compound & space group & method & calculated band gap [eV] \\
\hline
TeSe2 & P41212, no. 92 & PBE0-1/3 & 2.3 \\